First-principles data

Formula	Case	Theory	Remark	Fermi level, counted upwards from the conduction band minimum, at which the ion takes two electrons and parts into a neutral O vacancy and a distant ion (charge +1) [eV]
F_O defect in amorphous InGaZnO₄	on O site, pre-defect bond distances 1.91 Å to Zn and 2.16/2.16/2.29 Å to In	HSE06 hybrid DFT	a learned potential made the glass; not checked against measurements; one site in one model	0.71
F_O in amorphous In-Ga oxide (In:Ga = 1:5)	Ga–O bond distances of 1.80, 1.85 and 1.95 Å at this oxygen site before the defect is introduced	r2SCAN meta-GGA	a learned potential made the glass; not checked against measurements; one site in one model	0.11
F_O in amorphous In-Ga oxide (In:Ga = 3:1)	mean of the values at the individual sites	HISS	a learned potential made the glass; not checked against measurements; the sites that gave a value needn't be typical; some of the neutral vacancies are shallow in r2SCAN, and may ionise in a larger cell	0.65
single F-for-O substitution in an amorphous oxide with cation composition In:Ga:Zn = 1:4:1	O site with d(O–Ga) = 1.82 Å, d(O–Zn) = 1.96 Å, d(O–In) = 2.08 Å in the defect-free cell	r2SCAN meta-GGA	a learned potential made the glass; not checked against measurements; one site in one model	0.23
F on O's site in amorphous In-Ga-Zn oxide (In:Ga:Zn = 4:1:1)	at an O site originally bonded to In at 2.08 Å, In at 2.12 Å, In at 2.13 Å	r2SCAN meta-GGA	a learned potential made the glass; not checked against measurements; one site in one model; includes a lasting rearrangement of the glass	0.92
F on O's site in amorphous In-Ga oxide (In:Ga = 1:2)	at an O site originally bonded to Ga at 1.90 Å, Ga at 1.90 Å, Ga at 1.97 Å, In at 2.54 Å	HISS	a learned potential made the glass; not checked against measurements; one site in one model	0.15
single F-for-O substitution in an amorphous oxide with cation composition In:Ga:Zn = 3:2:1	in place of an O atom that was bonded to two Ga (1.85, 1.97 Å) and two In (2.25, 2.63 Å)	DD-PBE0	a learned potential made the glass; not checked against measurements; one site in one model	0.22
single Cl-for-O substitution in an amorphous oxide with cation composition In:Ga:Zn = 5:1:6	O site with Ga–O = 1.84 Å and In–O = 2.06, 2.16 Å before defect formation	HISS	a learned potential made the glass; not checked against measurements; one site in one model; a lower form exists	-0.25